Simulation summary

Compound	Case	Functional	Remark	on-site spring constant k_min of bromine in the most compliant direction [eV/Å²]	Intermediate principal value of the onsite force-constant tensor Φ_ii of the bromine atom [eV/Å²]	on-site force constant of Br along the stiffest direction [eV/Å²]
Si	Br_Si, q = +2, 1 unpaired spin	DFT-HSE06	from a small supercell, whose images affect the defect strongly; rough, as an atom is too loosely held to be harmonic	1.6	1.6	2.6